Task: estimate the r²SCAN result for C on O's site next to Si on Zr's site in monoclinic ZrO2 (P21/c) (charge +2, on the O site with 3 Zr at 2.05 to 2.16 Å) (remark: such values missed their lab check).
Answer: initial-state O 1s binding-energy shift from the perfect crystal (mean over 2 atoms 3.1 Å from the defect's centre) 0.44 eV, initial-state O 1s binding-energy shift from the perfect crystal (one atom 3.4 Å from the defect's centre, the lower in value of 2 sorts there) 0.25 eV, initial-state O 1s binding-energy shift from the perfect crystal (one atom 3.4 Å from the defect's centre, the higher in value of 2 sorts there) 0.44 eV, initial-state O 1s binding-energy shift from the perfect crystal (one atom 3.5 Å from the defect's centre) 0.63 eV, initial-state O 1s binding-energy shift from the perfect crystal (one atom 4.3 Å from the defect's centre) 0.30 eV and initial-state O 1s binding-energy shift from the perfect crystal (one atom 5.4 Å from the defect's centre) 0.57 eV

Q: What does r²SCAN give for the hydrogen-carbon pair (H_i–C_O) in monoclinic hafnium dioxide (P2_1/c) (net charge +1, at the O lattice position having 3 Hf atoms 2.04 to 2.14 Å away) (remark: such values missed their lab check)?
A: The initial-state O 1s binding-energy shift from the perfect crystal (one atom 3.1 Å from the defect's centre) is 0.17 eV, the initial-state O 1s binding-energy shift from the perfect crystal (one atom 3.3 Å from the defect's centre) is 0.21 eV, the initial-state O 1s binding-energy shift from the perfect crystal (one atom 4.2 Å from the defect's centre) is 0.36 eV, the initial-state O 1s binding-energy shift from the perfect crystal (one atom 4.7 Å from the defect's centre) is 0.40 eV and the initial-state O 1s binding-energy shift from the perfect crystal (one atom 5.0 Å from the defect's centre) is 0.33 eV.

Q: What does r²SCAN give for the fluorine-aluminum pair (F_i–Al_Ga) in indium gallium zinc oxide (P2/m) (Ga/Zn row ordering, q = -1) (remark: such values missed their lab check)?
A: The initial-state O 1s binding-energy shift from the perfect crystal (one atom 4.3 Å from the defect's centre) is -0.58 eV.

Task: estimate the r²SCAN result for the vacancy-silicon pair (V_O–Si_Al) in α-aluminium oxide (R-3c) (net charge -1 e) (remark: such values missed their lab check).
Answer: initial-state O 1s binding-energy shift from the perfect crystal (one atom 2.0 Å from the defect's centre, the lower in value of 2 sorts there) 0.26 eV, initial-state O 1s binding-energy shift from the perfect crystal (one atom 2.0 Å from the defect's centre, the higher in value of 2 sorts there) 0.33 eV, initial-state O 1s binding-energy shift from the perfect crystal (one atom 2.5 Å from the defect's centre, the lower in value of 2 sorts there) -1.76 eV, initial-state O 1s binding-energy shift from the perfect crystal (one atom 2.5 Å from the defect's centre, the higher in value of 2 sorts there) -1.59 eV, initial-state O 1s binding-energy shift from the perfect crystal (one atom 2.9 Å from the defect's centre) -0.35 eV and initial-state O 1s binding-energy shift from the perfect crystal (one atom 3.0 Å from the defect's centre, the 3rd highest in value of 3 sorts there) -1.46 eV

Q: What does r²SCAN give for iridium in an interstitial position (Ir_i) in alpha-quartz silicon dioxide (net charge -1 e) (remark: such values missed their lab check)?
A: The initial-state O 1s binding-energy shift from the perfect crystal (one atom 3.2 Å from the defect's centre) is -0.77 eV, the initial-state O 1s binding-energy shift from the perfect crystal (one atom 3.3 Å from the defect's centre, the 3rd highest in value of 3 sorts there) is -1.42 eV, the initial-state O 1s binding-energy shift from the perfect crystal (one atom 3.3 Å from the defect's centre, the 2nd highest in value of 3 sorts there) is -1.31 eV, the initial-state O 1s binding-energy shift from the perfect crystal (one atom 3.3 Å from the defect's centre, the highest in value of 3 sorts there) is -0.79 eV and the initial-state O 1s binding-energy shift from the perfect crystal (mean over 2 atoms 3.7 Å from the defect's centre) is -1.52 eV.

Task: estimate the r²SCAN result for the hydrogen-silicon pair (H_i–Si_Ga) in monoclinic gallia (net charge 0, at the Ga lattice position having 4 O atoms 1.84 to 1.87 Å away) (remark: such values missed their lab check).
Answer: initial-state O 1s binding-energy shift from the perfect crystal (mean over 2 atoms 1.8 Å from the defect's centre, the lower in value of 2 sorts there) -0.05 eV, initial-state O 1s binding-energy shift from the perfect crystal (one atom 1.8 Å from the defect's centre, the higher in value of 2 sorts there) 0.09 eV, initial-state O 1s binding-energy shift from the perfect crystal (one atom 2.5 Å from the defect's centre) 0.16 eV, initial-state O 1s binding-energy shift from the perfect crystal (one atom 2.7 Å from the defect's centre) -0.12 eV, initial-state O 1s binding-energy shift from the perfect crystal (one atom 2.8 Å from the defect's centre, the lower in value of 2 sorts there) -0.23 eV and initial-state O 1s binding-energy shift from the perfect crystal (one atom 2.8 Å from the defect's centre, the higher in value of 2 sorts there) -0.12 eV

Task: estimate the r²SCAN result for nitrogen in an interstitial position (N_i) in ordered Hf0.5Zr0.5O2 (Pc) (polar o-phase, (001) planes stacked Hf/Zr/Hf/Zr, q = +1) (remark: such values missed their lab check).
Answer: initial-state O 1s binding-energy shift from the perfect crystal (one atom 3.3 Å from the defect's centre) -0.01 eV, initial-state O 1s binding-energy shift from the perfect crystal (one atom 3.4 Å from the defect's centre) 0.24 eV, initial-state O 1s binding-energy shift from the perfect crystal (mean over 2 atoms 3.8 Å from the defect's centre) 0.34 eV, initial-state O 1s binding-energy shift from the perfect crystal (one atom 3.9 Å from the defect's centre) 0.37 eV, initial-state O 1s binding-energy shift from the perfect crystal (one atom 4.3 Å from the defect's centre) 0.31 eV and initial-state O 1s binding-energy shift from the perfect crystal (one atom 5.3 Å from the defect's centre) 0.36 eV

Q: What does r²SCAN give for Mo on Zn's site in wurtzite ZnO (P63mc) (charge +4) (remark: such values missed their lab check)?
A: The initial-state O 1s binding-energy shift from the perfect crystal (one atom 1.8 Å from the defect's centre, the lower in value of 2 sorts there) is 3.27 eV, the initial-state O 1s binding-energy shift from the perfect crystal (mean over 3 atoms 1.8 Å from the defect's centre, the higher in value of 2 sorts there) is 3.36 eV and the initial-state O 1s binding-energy shift from the perfect crystal (one atom 2.3 Å from the defect's centre) is 2.04 eV.

Task: estimate the r²SCAN result for gallium incorporated on the magnesium sublattice (Ga_Mg) in rock-salt magnesia (net charge -1 e) (remark: such values missed their lab check).
Answer: initial-state O 1s binding-energy shift from the perfect crystal (mean over 6 atoms 2.3 Å from the defect's centre) -0.78 eV

Q: What does r²SCAN give for the oxygen-tungsten pair (O_i–W_In) in cubic indium sesquioxide (net charge +3, at the In lattice position having 6 O atoms 2.13 to 2.23 Å away) (remark: such values missed their lab check)?
A: The initial-state O 1s binding-energy shift from the perfect crystal (one atom 1.0 Å from the defect's centre) is 3.71 eV, the initial-state O 1s binding-energy shift from the perfect crystal (one atom 1.5 Å from the defect's centre) is 4.09 eV, the initial-state O 1s binding-energy shift from the perfect crystal (one atom 2.0 Å from the defect's centre) is 2.15 eV, the initial-state O 1s binding-energy shift from the perfect crystal (one atom 2.1 Å from the defect's centre, the lower in value of 2 sorts there) is 1.65 eV, the initial-state O 1s binding-energy shift from the perfect crystal (one atom 2.1 Å from the defect's centre, the higher in value of 2 sorts there) is 1.87 eV and the initial-state O 1s binding-energy shift from the perfect crystal (one atom 2.7 Å from the defect's centre) is 1.80 eV.